* Zr₂NF₂ (space group P3̄m1): r²SCAN shear modulus μ 45 GPa, Young modulus 112 GPa
* (201)-oriented CoDySi surface (space group Pnma): r²SCAN vacuum work function 3.66 eV
* Au₅MgBa₃ (space group Pnma): r²SCAN net spin moment 0.00 μ_B/atom
* rutile-type silica: r2SCAN+rVV10 formation energy -2.96 eV per atom [expt.: formation enthalpy = -874.4 kJ/mol (stishovite, 298 K)]
* V₈Bi₇SrO₃₂ (space group P1): r²SCAN calculated band gap 0.56 eV
* ZrBr₂ (zirconium dibromide) (space group P1̄): r2SCAN+rVV10 average volume per atom 27.6 Å^3/atom
* SnMg₂GeP₄ (space group Pc): r2SCAN+rVV10 net spin moment 0.00 μ_B/atom
* V₁₅Sc₃C₁₃ (space group P2/m): r²SCAN mass per unit volume 5.29 g/cm3, decomposition energy ΔEd (compound minus competing phases) 87 meV atom⁻¹, cohesive energy per atom 6.40 eV per atom, total DOS at the Fermi energy 0.52 per eV per atom
* InZn₂PN₄ (space group Pmn2₁), Li_{Zn}: the study of a defect (r2SCAN, against HSE06's band edges, with one trapped carrier's self-interaction removed) energy of formation of the defect with the Fermi energy at the gap centre, in the growth limit that favours it 0.97 eV
* half-Heusler IrTiSb: r2SCAN+rVV10 compression modulus 177 GPa
* TlInB₂O₆ (space group R3̄): r2SCAN+rVV10, averaged at 300 K average hole effective mass 1.61 m0
* Ti₅N₆ (space group Cmc2₁): r²SCAN shear modulus μ 145 GPa, Young modulus 363 GPa